OH-terminated SiO2(101) (α-cristobalite, single silanols, 4.9 OH nm⁻²), etch step (*O)2TiF2 + H2O(g) → (*O)TiF2(OH) + *OH (H2O breaking the Ti-O back bond; once the site has reacted with 1 HF; Ti in place of the reacting Si atom; the site also has a dative bond to *OH), 1.63 nm² slab model by r2SCAN+rVV10 => position of the slab's highest filled level prior to reaction, with the vacuum level set to zero -8.30 eV, lowest unoccupied level of the slab relative to the vacuum level before reaction -3.74 eV, change in surface-normal dipole per cell with products adsorbed vs. the pre-reaction surface (outward positive) 0.52 e Å